Computed values

Calculations on Sr2La2O5 [Cmce] with phonons at Γ and the response to a field (r2SCAN) yield a static dielectric constant used in AMSET of 30.1 and a ħω_po of 57 meV.
Calculations on LiNbO3-type ZnSnO3 [R3c] (temperature: 300, bands: hse06, carriers: electrons, doping: 19) with phonons at Γ and the response to a field (r2SCAN) yield a static dielectric constant used in AMSET of 15.7 and a ħω_po of 59 meV.
Calculations on NaCl-type MgSe with phonons at Γ and the response to a field (r2SCAN) yield a static dielectric constant used in AMSET of 17.1 and a ħω_po of 39 meV.
Calculations on In5P3S3 [Cm, no. 8] (temperature: 900, bands: hse06, carriers: electrons, doping: 19) with phonons at Γ and the response to a field (r2SCAN) yield a static dielectric constant used in AMSET of 10.9 and a ħω_po of 32 meV.
Calculations on SnCd2SiAs4 [I-4, no. 82] with phonons at Γ and the response to a field (r2SCAN+rVV10) yield a static dielectric constant used in AMSET of 15.2 and a ħω_po of 25 meV.
Calculations on In2Te2S [Cc, no. 9] with phonons at Γ and the response to a field (r2SCAN+rVV10) yield a static dielectric constant used in AMSET of 12.3 and a ħω_po of 18 meV.
Calculations on MgZnSeS [P3m1] with phonons at Γ and the response to a field (r2SCAN) yield a static dielectric constant used in AMSET of 7.8 and a ħω_po of 40 meV.
With phonons at Γ and the response to a field (r2SCAN), we obtain for chalcopyrite AlAgS2 (temperature: 600, bands: hse06, carriers: holes, doping: 19) a static dielectric constant used in AMSET of 7.6 and a ħω_po of 42 meV.